Computed values

Compound & Case & Theory & Remark & Result \\
\hline
p(2×2)-O/Ir(111) (0.25 ML, fcc hollow) & Cl atom (in ClSn; bonded to Sn) of reacted SnCl4 (split into ClSn (on Ir) and 3 × Cl (on Ir)), surface coverage 0.98 nm⁻² & RPBE ΔSCF on r²SCAN+rVV10 geometries & not checked against measurements; other products may be lower & ΔBE(Cl 2p3/2) vs. Cl bonded to Sn in SnCl4(g) (adsorbate-free surface work function Φ added) -2.90 eV \\
hydroxyl-terminated monoclinic HfO2 (-111) (terminal OH: 2.3 nm⁻², bridging OH: 2.3 nm⁻², H2O: 2.3 nm⁻²) & Cl atom (in Cl3Si; bonded to Si) of reacted SiCl4 (split into Cl3Si (on Hf and O) and Cl (with no bond to the surface)), surface coverage 0.76 nm⁻² & HSE06 ΔSCF on r²SCAN+rVV10 geometries & not checked against measurements; other products may be lower & Cl 2p3/2 XPS chemical shift referenced to the Cl atom bonded to Si in the free SiCl4 molecule -3.59 eV \\
unfunctionalized (10-10) face of ZnO in the wurtzite structure & Cl atom (in Cl2Si; bonded to Si; one of 2 alike) of the adsorbed product of the step SiCl3* → SiCl2* + Cl* (earlier: Si2Cl6 dissociates at its bond to SiCl3; SiCl3 = trichlorosilyl), surface coverage 0.75 nm⁻² & r²SCAN ΔSCF on r²SCAN+rVV10 geometries & not checked against measurements; the product may have lower forms & Cl 2p3/2 XPS chemical shift referenced to the Cl atom bonded to Si in the free Si2Cl6 molecule -0.91 eV; Cl 2p3/2 CLS in the initial-state approximation, relative to Cl bonded to Si in isolated Si2Cl6 molecules 0.25 eV; final-state component ΔE_final of the Cl 2p3/2 shift from Cl bonded to Si in Si2Cl6 gas -1.16 eV \\
α-cristobalite SiO2(101) with 4.9 Q³ silanols/nm² & Cl atom (in Cl3HOV; bonded to V; accepting 2 H bonds from O) of the adsorbed product of the step O-H* + VOCl3 → O-VCl3(OH)*, surface coverage 0.61 nm⁻² & HSE06 ΔSCF on r²SCAN+rVV10 geometries & not checked against measurements; the product may have lower forms & Cl 2p3/2 XPS chemical shift referenced to the Cl atom bonded to V in the free VOCl3 molecule -2.38 eV \\
pristine am-Al2O3 surface & Cl atom (bonded to B, and to Al of the surface; one of 2 alike) of intact adsorbed BCl3, surface coverage 0.90 nm⁻² & PBEsol ΔSCF on r²SCAN+rVV10 geometries & not checked against measurements; one small patch, and a learned potential made the glass; at best metastable, as a reacted form is lower; a bond of the surface opens & Cl 2p3/2 XPS chemical shift referenced to the Cl atom bonded to B in the free BCl3 molecule -1.36 eV \\
bare Co(0001) & Cl atom (in Cl3Si; bonded to Si, and to Co of the surface; one of 2 alike) of the adsorbed product of the step SiCl4 → SiCl3* + Cl*, coverage 1.19 per nm² & RPBE ΔSCF on r²SCAN+rVV10 geometries & not checked against measurements; the product may have lower forms & ΔBE(Cl 2p3/2) vs. Cl bonded to Si in SiCl4(g) (adsorbate-free surface work function Φ added) -2.89 eV \\
bare monoclinic ZrO2(-111) & Cl atom (bonded to Si; Cl-Si 2.04 Å; one of 2 alike) of intact adsorbed Si2Cl6, coverage 0.75 per nm² & PBEsol ΔSCF on r²SCAN+rVV10 geometries & not checked against measurements; at best metastable, as a reacted form is lower & Cl 2p3/2 XPS chemical shift referenced to the Cl atom bonded to Si in the free Si2Cl6 molecule -1.65 eV \\
bare Rh(111) & Cl atom (in Cl4Ta; bonded to Ta, and to Rh of the surface; one of 3 alike) of the adsorbed product of the step TaCl5 → TaCl4* + Cl*, coverage 1.01 per nm² & PBEsol ΔSCF on r²SCAN+rVV10 geometries & not checked against measurements; the product may have lower forms & ΔEB(Cl 2p3/2) + Φ(adsorbate-free surface), relative to the average over 5 Cl bonded to Ta in gaseous TaCl5 -2.05 eV \\